First-principles data

In$_4$Te$_3$S, 2D sheet
functional: PBE+D3(BJ)
alloy formation energy referenced to the corresponding InS and InTe sheets: 7.673 meV atom⁻¹